PBE+D3(BJ) predicts that triclinic YTaBr2Cl6 (P1) (+1% uniaxial strain along [001], other dimensions held) (remark: doubtful) has a mean electron mass of 2.26 m_e.
optB86b-vdW predicts that tetragonal TiBrCl (P4/nmm) (remark: doubtful) has a mean electron mass of 1.13 m_e.
PBEsol gives monoclinic LiScAs2O7 (C2) (-2.4% uniaxial strain along [100]) a mean electron mass of 0.58 m_e.
PBEsol gives orthorhombic CuAlO2 (Pna2_1) (+3% biaxial strain in the (010) plane) a mean electron mass of 0.73 m_e.
PBEsol gives rhombohedral LiAgTa2O6 (R3) (-1.5% biaxial strain in the (0001) plane, other dimensions held) a mean electron mass of 0.90 m_e.
r²SCAN predicts that GaAlAsSb (R3m) has a mean electron mass of 0.22 m_e.
r²SCAN gives trigonal Al6PAs2Sb3 (P3m1) (+2.25% biaxial strain in the (0001) plane) a mean electron mass of 0.24 m_e.
MS2 gives trigonal Ga4Te3S (P3m1) (remark: doubtful) a mean electron mass of 0.18 m_e.